Simulation summary

substitutional magnesium impurity at the Σ5 (310)[001] symmetric tilt grain boundary in face-centered cubic copper, one Mg atom per 0.20 nm² of boundary, pulled along its normal at 0 K with the lateral lattice held, 40-site bicrystal 3.6 Å across at its narrowest with boundaries 12 Å apart, strain counted from the clean bicrystal's length, tension positive / PBEsol / normal component of stress at 0% extension -2.3 GPa / normal component of stress at 3% extension 3.2 GPa / normal component of stress at 6% extension 7.5 GPa / normal component of stress at 9% extension 11.3 GPa / normal component of stress at 12% extension 14.1 GPa / normal component of stress at 15% extension 15.7 GPa